Computed values

## Ag2In2S6Sn [No. 12]
HSE06 hybrid DFT results
computed bandgap: 1.58 eV

## Ta3Zr4 [No. 191]
r2SCAN meta-GGA results
elastic shear modulus: 26.5 GPa
elastic modulus: 74.5 GPa
Poisson's ratio σ: 0.40
density ρ: 10.3 g/cm3
bulk modulus: 129 GPa
universal anisotropy index A^U: 0.68

## CoO7P2Sr [No. 14]
r²SCAN+U results
mean Bader atomic volume of strontium: 16.7 Å3
mean Bader atomic volume of cobalt: 10.5 Å3
mean Bader atomic volume of phosphorus: 2.8 Å3
mean Bader atomic volume of oxygen: 15.2 Å3

## La6AuSe5 [C2/m]
r²SCAN+rVV10 results
ratio of absorption cross-section to particle volume for a small sphere suspended in water at wavelengths of 400 to 700 nm: 28 μm²/μm³
ratio of absorption cross-section to particle volume for a small sphere suspended in water at wavelengths of 700 to 1350 nm: 11 μm²/μm³

## Ge4La3Pt2Rh2 [No. 71]
r2SCAN meta-GGA results
ε′(633 nm): 2.8
imaginary part of the dielectric constant at a wavelength of 633 nm: 12

## CaMnO8Se2 [No. 148]
r²SCAN+U results
Curie temperature TC: 1.8 K
molecular-field ordering temperature: 2.6 K
paramagnetic Curie temperature θp: 2.6 K
total magnon bandwidth W_mag: 0.40 meV
spin wave stiffness parameter Dsw: 1.0 meV Å²
exchange stiffness constant Aex: 0.01 pJ/m

## MnPtZn [Imm2]
r2SCAN meta-GGA results
ħω_p: 3.67 eV
RMS Fermi velocity: 4.59 ×10⁵ m/s
resistivity–mean free path product (ρλ): 17.9 ×10⁻¹⁶ Ω m²
minimum plasma energy ħω_p: 2.03 eV
largest principal plasma frequency: 4.64 eV
ρλ along the most favorable axis: 12.0 ×10⁻¹⁶ Ω m²

## C18H28Br2O2 [No. 2]
r²SCAN+rVV10 results
occupation n_4p per Br atom: 5.0
Br 4p-band center vs. VBM (occupied states): -2.91 eV